At the HISS level, Ga on Al's site next to a vacancy of N in wurtzite AlN in P63mc (net spin 0 μB at charge +1 and 1 μB at charge 0) shows a configuration-coordinate difference ΔQ between the q = +1 and q = 0 equilibrium geometries of 1.97 amu^½ Å and a largest atom displacement on changing charge state, +1/0 of 0.17 Å.
At the r2SCAN level, N replacing O in m-zirconia (O site with 3 Zr ligands, mean bond length 2.09 Å, net spin moment 1 μB when the charge is +4 and 0 μB when it is +3, metastable geometry at charge +4) (remark: it has rearranged away from the named sites; one charge is never the lowest (negative U); the spin is unsure) shows a configuration-coordinate difference ΔQ between the q = +4 and q = +3 equilibrium geometries of 2.09 amu^½ Å and a largest atom displacement on changing charge state, +4/+3 of 0.16 Å.
According to DD-r2SCAN, interstitial N paired with As at a substitutional site in silicon-I (spin state with total moment 0 μB for defect charge +2 and 1 μB for defect charge +1) (remark: one charge is never the lowest (negative U); the pair isn't bound at some charges) has a configuration-coordinate difference ΔQ between the q = +2 and q = +1 equilibrium geometries of 1.41 amu^½ Å and a largest atom displacement on changing charge state, +2/+1 of 0.23 Å.
At the HSE06 level, the N self-interstitial paired with Fe replacing Ga in hexagonal gallium nitride (M_tot = 3 μ_B at q = +1, M_tot = 4 μ_B at q = 0, metastable state at q = +1) (remark: may be a broken-symmetry spin state) shows a configuration-coordinate difference ΔQ between the q = +1 and q = 0 equilibrium geometries of 1.46 amu^½ Å and a largest atom displacement on changing charge state, +1/0 of 0.08 Å.
According to DD-r2SCAN, Fe replacing Hf in ordered Hf0.5Zr0.5O2 in Pc, #7 (spin state with total moment 5 μB for defect charge -1 and 4 μB for defect charge -2) has a configuration-coordinate difference ΔQ between the q = -1 and q = -2 equilibrium geometries of 1.68 amu^½ Å and a largest atom displacement on changing charge state, -1/-2 of 0.18 Å.
According to HSE06, interstitial O near the Al2O3/Al0.25Ga0.75N(0001) interface (3.8 Å into a-Al2O3 from interface 1, Ga-face Al0.25Ga0.75N(0001)/a-Al2O3, bonded to 2 Al + 1 O for q = 0, to 3 Al for q = -2) (remark: one site in one model; a metastable level; this method missed its lab check; includes rebonding) has a configuration-coordinate difference ΔQ between the 0 and -1 charge states of 3.5 amu^½ Å.
At the HISS level, a vacancy on the Cd sublattice in zincblende cadmium telluride in F-43m, #216 (spin state with total moment 0 μB for defect charge 0 and 1 μB for defect charge -1) (remark: one charge is never the lowest (negative U)) shows a configuration-coordinate difference ΔQ between the q = 0 and q = -1 equilibrium geometries of 20.53 amu^½ Å and a largest atom displacement on changing charge state, 0/-1 of 1.12 Å.
At the HSE06 level, interstitial O near SiO2 on Si-strained Si0.75Ge0.25(110) (3.3 Å from interface 1 in a-SiO2, bonded to 2 Si for q = 0 and to 2 Si for q = -2) (remark: one site in one model; one charge is only metastable; its rebonding leaves an atom further out short of a bond; not converged with the cell's size; this method missed its lab check) shows a configuration-coordinate difference ΔQ between the -1 and -2 charge states of 2.7 amu^½ Å.
According to r2SCAN, Bi replacing Sn in rutile tin dioxide (spin state with total moment 0 μB for defect charge +1 and 1 μB for defect charge 0) has a configuration-coordinate difference ΔQ between the q = +1 and q = 0 equilibrium geometries of 1.26 amu^½ Å and a largest atom displacement on changing charge state, +1/0 of 0.09 Å.
At the HSE06 level, Os on Ge's site in rutile GeO2 in P42/mnm (net spin 0 μB at charge +2 and 1 μB at charge +1) shows a configuration-coordinate difference ΔQ between the q = +2 and q = +1 equilibrium geometries of 0.88 amu^½ Å and a largest atom displacement on changing charge state, +2/+1 of 0.04 Å.
According to HSE06, O replacing C paired with N replacing C in 4H-silicon carbide in P63mc, #186 (hexagonal and quasi-cubic C sites, net spin 1 μB at charge 0 and 0 μB at charge -1, metastable configuration at charge -1) (remark: one charge is never the lowest (negative U)) has a configuration-coordinate difference ΔQ between the q = 0 and q = -1 equilibrium geometries of 2.48 amu^½ Å and a largest atom displacement on changing charge state, 0/-1 of 0.29 Å.
At the DD-r2SCAN level, interstitial Fe in sapphire (alumina) (spin state with total moment 3 μB for defect charge +1 and 2 μB for defect charge 0) shows a configuration-coordinate difference ΔQ between the q = +1 and q = 0 equilibrium geometries of 1.18 amu^½ Å and a largest atom displacement on changing charge state, +1/0 of 0.08 Å.